Computed values

[ωB97X-D3(BJ)] product complex of the gas-phase ligand exchange MgCp2 + AlCl3 → MgCpCl + AlCpCl2, singlet state: Al–C separation for the bond created by the reaction = 2.21 angstrom, Mayer bond order for the aluminum–carbon bond established in the course of the reaction = 2.29
[r2SCAN+rVV10//rev-vdW-DF2] CH3 adsorbed on Ru(0001) precovered with 2.9 PF3 per nm², 1.02 nm² cell (remark: the same calculation in rev-vdW-DF2 missed its lab check on clean surfaces): E_ads (negative if bound) = -2.46 eV, E_ads − E_ads(clean surface), positive if weaker = 0.00 eV
[HSE06] N_O near the SiO2/Al0.25Ga0.75N polar-face interfaces, 1.3 Å inside a-SiO2, from interface 1, the metal face (0001) of Al0.25Ga0.75N against SiO2, site with 1 Ga + 2 Si neighbours (remark: one site in one model; this method missed its lab check; includes rebonding): total mass-weighted displacement, +1/0 = 4.8 amu^½ Å
[HSE06 ΔSCF on r2SCAN+rVV10 geometries] clean β-Si3N4(0001) surface, Si atom (in H6NSi3; bonded to 2 H and N, and to N of the surface; Si-N 1.72 Å, Si-surface N 1.69 Å) of reacted trisilylamine (split into H6NSi3 (on N and Si) and 3 × H (on Si)), at a coverage of 0.67/nm² (remark: not checked against measurements; the surface is metastable, as it has a lower form; other products may be lower): shift in Si 2p3/2 binding energy from that of Si bonded to 3 H and N in SiH3(NSi2H6) vapor = 0.88 eV
[r2SCAN+rVV10] antipolar orthorhombic (Pbca) ZrO2 with Al on 6.25% of the cation sites and Cl on 3.12% of the anion sites, stress-free, one quasi-random Zr30Al2O62Cl2 cell: mean q_B(Al) = 2.58 e, mean q_B(Zr) = 2.68 e, mean q_B(O) = -1.35 e, mean q_B(Cl) = -0.79 e
[r2SCAN on r2SCAN+rVV10 geometries] amorphous GeSe2, reaction Se-Se + H2 → Se-H + H-Se of one molecule with one Se-Se bond, lowest found in a search over such bonds (remark: barely checked against measurements; a learned potential made the glass; probably about 0.2 eV too low, to judge by coupled cluster on molecules; a higher saddle may lie on the way): reaction barrier measured from the free molecule and the empty glass = 0.96 eV
[HSE06] 4H-SiC, complex formed by a magnesium-for-silicon substitution and an arsenic-for-silicon substitution, 4H polytype, charge +1, spin 1, on the hexagonal site of Si and the quasi-cubic site of Si, about Cs symmetry, nucleus: Mg with 4 C at 2.07 to 2.13 Å, part of the defect, 2.13 Å from the atom with the most spin (remark: the isotropic part lacks core polarization): magnesium-25 hyperfine interaction along the principal axis of weakest coupling = 6.90 MHz, ²⁵Mg principal hyperfine coupling constant of intermediate magnitude = 7.28 MHz, ²⁵Mg principal hyperfine coupling constant of largest magnitude = 12.6 MHz
[optB86b-vdW] 6-layer stack of BN in Ab Bc Ab Bc Ca Bc stacking, sites labeled bottom to top, uppercase for anions and lowercase for cations (remark: not checked against measurements): VB edge position relative to E_vac on the upper side = -5.860 eV, E_CBM w.r.t. the vacuum above the top surface = -1.717 eV
[r2SCAN] P42/nmc tetragonal Hf0.5Zr0.5O2:(La,Cl), La on 6.25% of cation sites, Cl on 3.12% of anion sites, unstressed, disorder represented by a single Hf15Zr15La2O62Cl2 quasirandom cell (remark: not checked against measurements; the tetragonal cell is distorted, and is tetragonal only on average): mean high-frequency relative permittivity = 4.86
[r2SCAN] WC [P-6m2], WC-type structure, in shear on (0001) along [2-1-10], other stresses relaxed (remark: past the first instability in r2SCAN): W-C bond length (most elongated bond of this type) under a shear strain of 17.5% = 2.406 angstrom, W-C bond length (most elongated bond of this type) under a shear strain of 21% = 2.455 angstrom, W-C bond length (most elongated bond of this type) under a shear strain of 24.5% = 2.506 angstrom, W-C bond length (most elongated bond of this type) under a shear strain of 26.2% = 2.532 angstrom, W-C bond length (most elongated bond of this type) under a shear strain of 28% = 2.559 angstrom
[RPBE on r2SCAN geometries] Ru2Al3 [I4/mmm], vacancy-mediated migration of titanium, Ru-substitutional, in a pair with V_Ru, rich limits at Δμ_i = 0 or zero vacancy formation energy, whichever is reached first, without other compounds (remark: the same calculation in r2SCAN missed its lab check; a structure wasn't relaxed in its final electronic state; an upper bound; diffusion in real samples may be far faster): E_a for diffusion, equilibrium c_v, Ru-rich = 5.17 eV, E_a for diffusion, equilibrium c_v, Al-rich = 3.49 eV
[r2SCAN on HSE06 geometries] corundum (Al2O3), complex formed by a copper interstitial defect and a lanthanum-for-aluminum substitution, charge 0, spin 1/2, about C1 symmetry, nucleus: Al with 5 O at 1.81 to 1.99 Å and 1 Cu at 2.17 Å, 2.17 Å from the atom with the most spin (remark: this charge is never the stable one; the isotropic part lacks core polarization): isotropic ²⁷Al HFCC = 490 MHz, axial part b of the aluminum-27 hyperfine interaction (A∥ = A_iso + 2b) = 24.3 MHz
[HSE06 on r2SCAN geometries] low-density a-InGaZnO4 (ρ = 4.75 g/cm³), H atom (neighbours In at 1.84 Å (which has 4 O), Zn at 1.85 Å (4 O); nearest O at 2.60 and 2.61 Å) at an O vacancy holding one H (charge 0; as H on metal; the missing O was bonded to 2 In and 1 Zn; nearest metals In at 2.1 Å, Zn at 2.5 Å, In at 2.5 Å, Zn at 2.6 Å and Zn at 3.7 Å) (remark: a learned potential made the glass; this form is never the stable one in HSE06): s-projected atomic spin population (PAW sphere) = 0.009 electrons
[ωB97M-V/C-PCM//B3LYP-D4] Ge-H bond oxidation by H2O2 in water (SiGe cluster model Ge(GeH3)(SiH3)2-H), oxidation by a one-step mechanism, 1 mol dm⁻³ etchant, 3 explicit water molecules added (remark: this method missed its lab check; the change with temperature is unreliable; B3LYP-D4 and ωB97M-V disagree, so the saddle may be misplaced; probably too high, as this functional overestimates saddles with a long O-O bond; ωB97M-V's barriers for Ge and SiGe are far above those from measured etch rates): log10(k_Eyring/s⁻¹) per bond at 80 °C with 1 mol/L etchant = -13.7
[PBEsol] hydroxylated monoclinic HfO2(-111), with 2.3 terminal OH and 2.3 bridging OH per nm², band of the O-H stretch of hydrogen-bonded OH bonded to two Hf (the lower in wavenumber of 2 such; one mode per cell) at the reacting site after the step O-H* + Si(nPr)Cl3 → O-Si(nPr)Cl2* + HCl, 1.3 nm² cell (remark: such values missed their lab check in r2SCAN+rVV10; the product may have lower forms): harm. freq. = 2801 cm^-1
[r2SCAN] non-crystalline In–Ga–Zn oxide with [In]:[Ga]:[Zn] = 2:3:1, O atom (bonded to 3 In and 1 Ga; 2.88 Å from the defect) at interstitial H (charge +1; as a hydroxyl; nearest metals Ga at 2.4 Å, In at 2.5 Å, Ga at 2.5 Å, Ga at 2.8 Å and Ga at 3.0 Å) (remark: such values missed their lab check; a learned potential made the glass; includes a lasting rearrangement of the glass): ¹⁷O C_Q = -3.03 MHz, asymmetry parameter η of the electric field gradient tensor = 0.87
[harmonic transition-state theory on RPBE//rev-vdW-DF2] reaction Ni(CH2CHCH2)(Cp)* → Ni(CH2CHCH2)* + (Cp)* on Ni-terminated δ-Ni2Si(100) (axes b < a < c) precovered with 4.8 I per nm², periodic surface cell of 1.05 square nanometres (remark: the layer rearranges into a higher form than its reference, and a lower one may exist; may be too fast, as any rise to the separated fragments isn't counted): log10 of the probability of reaction per impinging gas molecule at 300 °C, provided the layer does not block it = -30.7
[ωB97M-V/SMD//B3LYP-D4] HF2⁻-mediated aqueous cleavage, with NH4⁺, of the Si-Si bond of Si(OH)F-Si on a cage edge, in a ten-atom silicon cluster model capped with H mimicking a (100) face, with 3 extra water molecules treated explicitly, 1 mol L⁻¹ preassembled etchant, via an associative pathway (remark: this method missed its lab check): ΔG of the reactant complex vs. separated reactants (25 °C) = 17.2 kJ/mol, first transition-state Gibbs energy referenced to infinitely separated reactants (silicon–fluorine bond formation and 2 hydrogen transfers, 25 °C) = 33.6 kJ/mol, relative Gibbs energy of intermediate 1 (adduct, 25 °C, separated reactants = 0) = 10.8 kJ/mol, G_rel of the second TS (Si–Si bond rupture, 25 °C, zero at the isolated reactants) = 42.0 kJ/mol, ΔG(separated reactants → Int2) at 25 °C, with the bond cleaved and a new substituent on the central atom = 33.8 kJ/mol, Gibbs energy ΔG of the post-reactive complex relative to the reactants at infinite separation (25 °C) = -115.4 kJ/mol
[r2SCAN+rVV10] wz-ZnO with Ga and compensating vacancies on 12.5% and 6.25% of the cation lattice sites, respectively, zero stress, single Zn39Ga6O48 SQS, monodomain state (remark: not checked against measurements): stress-form piezoelectric constant (e33) = 1.39 C/m², stress-form piezoelectric constant (e31) = -0.51 C/m², stress-form piezoelectric constant (e15) = -0.46 C/m², e31,f piezoelectric coefficient of a substrate-clamped film = -1.25 C/m²
[rev-vdW-DF2] reaction Al(hfac)* → Al* + hfac* on Al-terminated θ-CuAl2(001) precovered with 8.2 F per nm², 1.83 nm² cell, hfac: hexafluoroacetylacetonate (remark: this method missed its lab check on clean surfaces' barriers; the surface itself rearranges; the barrier may be too high, as the path starts above the reactants' lowest state; the layer rearranges into a higher form than its reference, and a lower one may exist; may include a further rebuilding of the surface): activation energy from the adsorbed reactant = 1.41 eV
[ωB97M-V/SMD//B3LYP-D4] wet chemical oxidation of the Si-Ge bond in SiGe (cluster model Si(GeH3)2F-GeH3) by HO2⁻ in water, 3 additional explicit water molecules, 1 M etchant, stepwise oxidation (remark: this method missed its lab check; another of the molecules may react from a side branch more easily; ωB97M-V's barriers for Ge and SiGe are far above those from measured etch rates): gas-phase electronic term ΔE‡_gas of the Gibbs energy of activation at 25 °C = 17.5 kJ/mol, continuum solvation correction ΔΔG_solv to the free-energy barrier at 25 °C = 19.5 kJ/mol, zero-point vibrational energy (ZPVE) contribution to the Gibbs energy of activation at 25 °C = -5.5 kJ/mol, thermal enthalpy term in the activation free energy at 25 °C = -1.3 kJ/mol, entropic barrier −TΔS‡ at 25 °C = 1.8 kJ/mol
[PW6B95-D3(BJ)//ωB97X-D3(BJ)] the gas-phase silylation InCl3 + Si2Cl6 → In(SiCl3)Cl2 + SiCl4 (remark: not checked against measurements): heat of reaction ΔH at 298 K = -22.5 kJ/mol
[r2SCAN] InAlP2 [P-4m2], bromine-for-phosphorus substitution: bromine Bader net charge at a total defect charge of +2 = -0.76 e, bromine Bader net charge at a total defect charge of 0 = -0.88 e
[r2SCAN] amorphous ternary oxide containing indium and zinc in a mole ratio of 5 to 1, O atom (bonded to 4 In at 2.11 to 2.19 Å), sample 3, generated by quenching, no defect introduced (remark: such values missed their lab check; a learned potential made the glass; the sign means little, as η is near 1): ¹⁷O C_Q = 1.26 MHz, asymmetry parameter η of the electric field gradient tensor = 0.97
[HSE06 (partly with r2SCAN force constants) + T-matrix and Boltzmann transport] 2H-AlN, zirconium-for-aluminum substitution, defect charge -1, spin moment 2 μ_B, concentration 1·10²⁰ cm⁻³, neglecting scattering by free electrons and holes (remark: the same calculation in r2SCAN missed its lab check on dopants that give free carriers; the defect's scattering is probably a little low; leaves out scattering by the defect's spin or reorientation; from a small supercell, whose images affect the defect strongly): 300 K lattice thermal conductivity k_⊥c = 114 W m⁻¹ K⁻¹, c-axis lattice thermal conductivity κ_L at 300 K = 115 W m⁻¹ K⁻¹
[HSE06 on r2SCAN geometries] amorphous ternary oxide containing gallium and zinc in a mole ratio of 5 to 1, O atom (bonded to 2 Ga and 1 Zn; 3.55 Å from the defect) at an O vacancy holding two H (charge 0; as two H on metals; the missing O was bonded to 3 Ga; nearest metals Ga at 1.7 Å, Ga at 1.9 Å, Ga at 2.1 Å, Zn at 2.9 Å and Ga at 3.0 Å) (remark: such values missed their lab check; a learned potential made the glass): ¹⁷O C_Q = 5.56 MHz
[PBEsol ΔSCF on r2SCAN+rVV10 geometries] hydroxylated rutile SnO2(110), 4.7 OH_t and 4.7 OH_b per nm², O atom (in CH4GaO; bonded to H and Ga; accepting an H bond from O, donating an H bond to O) of the adsorbed product of the step O-GaMe2* + H2O → O-GaMe(OH)* + CH4 (earlier: GaMe3 binds at O-H and loses Me as CH4), at a coverage of 0.78/nm² (remark: its lab check passed, but had no case like this; the product may have lower forms): E_B(O 1s) (adsorbate-free surface E_vac = 0, calibrated to one experimental line) = 536.61 eV, oxygen 1s core-electron binding energy shift (ΔCEBE) from the same level in the substrate = 0.66 eV
[LAK on r2SCAN geometries] non-crystalline In–Ga–Zn oxide with [In]:[Ga]:[Zn] = 1:1:2, Zn atom (bonded to 4 O; 3.84 Å from the defect) at an O vacancy holding two H (charge 0; as two H on metals; the missing O was bonded to 1 In, 1 Ga and 2 Zn; nearest metals In at 2.1 Å, Zn at 2.1 Å, Zn at 2.1 Å, Ga at 2.5 Å and Zn at 3.4 Å) (remark: such values missed their lab check; a learned potential made the glass): zinc-67 quadrupolar coupling C_Q = 21.4 MHz
[PBEsol + non-self-consistent spin-orbit coupling on rescaled r2SCAN geometries] HfSi2 [Cmcm], free-standing 1.82 nm thick (001) film, 10 atomic layers: DOS at E_F = 0.247 states/(eV atom)
[r2SCAN] amorphous ternary oxide containing indium and gallium in a mole ratio of 1 to 1, In atom (bonded to 6 O; 2.91 Å from the defect) at interstitial H (charge +1; as a hydroxyl; nearest metals Ga at 2.5 Å, In at 2.6 Å, In at 2.9 Å, Ga at 3.1 Å and Ga at 3.2 Å) (remark: not checked against measurements; a learned potential made the glass; without the cell's charged background, about 0.2 eV higher per unit of positive charge; with the core hole its sign may differ): In 1s BE shift (initial state only) vs. mean In BE of the defect-free film = 0.06 eV, initial-state ΔBE(In 1s) vs. the same atom without the defect = 0.37 eV
[harmonic transition-state theory on r2SCAN+rVV10//rev-vdW-DF2] the reaction Ir(MeCp)(cod)* → Ir(cyclo[CCH2CH2CHCHCH2CH2CH])(MeCp)* + H* on Ir(211) precovered with 7.7 O per nm², 1.82 nm² cell, cod: 1,5-cyclooctadiene (remark: the same calculation in rev-vdW-DF2 missed its lab check on clean surfaces' barriers; an adsorbed state may be short-lived; may be too fast, as any rise to the separated fragments isn't counted): log10(k_f/s⁻¹) at 200 °C = -3.7, log10(k_f/s⁻¹) at 300 °C = -1.5, log10(k_f/s⁻¹) at 400 °C = 0.2
[HSE06 on r2SCAN geometries] non-crystalline In–Ga–Zn oxide with [In]:[Ga]:[Zn] = 10:1:1, O atom (bonded to 3 In; to 4 In without the defect; 2.38 Å from the defect) at an O vacancy (charge +2; the missing O was bonded to 4 In; nearest metals In at 2.1 Å, In at 2.2 Å, In at 2.5 Å, In at 2.6 Å and Zn at 3.4 Å) (remark: such values missed their lab check; a learned potential made the glass): ¹⁷O C_Q = 5.28 MHz